Calculated properties

With r2SCAN meta-GGA, we obtain for cubic SnRuFeNb (F-43m, No. 216) a magnetization M of 0.00 μB/atom.
With r²SCAN+rVV10, we obtain for monoclinic C7H17NaO10 (P21, No. 4) a calculated direct gap E_g^dir of 5.19 eV.